DFT results

[ωB97M-V//r2SCAN+rVV10] amorphous SiO2 with 4.1 OH/nm², reaction O-H* + Mo(cht)(CO)3 → O-Mo(CO)3(cht·H)* (Mo(cht)(CO)3 = tricarbonyl(cycloheptatriene)molybdenum) at a full inhibitor layer of butylphosphonic acid (bound by BuPO3H2 + OH* → PC4H10O3* + H2O; 3.4 per nm²), A = 1.45 nm² per cell (remark: not checked against measurements; one patch of a glass that a learned potential made; the slab has a lower form): reaction energy (from the separated reactants to the adsorbed products) = 0.94 eV
[optB88-vdW//r2SCAN+rVV10] bare TiSi2 (C54) (001), reaction MoCl5 → MoCl4* + Cl* at a full inhibitor layer of aniline (bound by aniline → C6H6N* + H*; 4.5 per nm²), less one molecule per cell,, A = 1.57 nm² per cell (remark: not checked against measurements; its electronic state is in doubt; the inhibitors move aside, over an unknown barrier; the slab has a lower form): reaction energy (from the separated reactants to the adsorbed products) = -2.30 eV
[optB88-vdW//rev-vdW-DF2] MoO2(NH)Cl(a) + H(a) → MoO2(NH)(a) + HCl(a) step on a β-Mo2N(001) slab with both Mo and N in the terminating layer (remark: this method puts whole depositions too far uphill; the program warned about an electronic state): reaction energy (each species adsorbed separately) = 2.08 eV
[r2SCAN+rVV10//rev-vdW-DF2] reaction Ta(CH3C(CH2)(CH3)N)* → Ta* + CH3C(CH2)(CH3)N* on N-terminated ε-TaN(10-11) (remark: this method puts whole depositions too far uphill): reaction energy (each species adsorbed separately) = 0.86 eV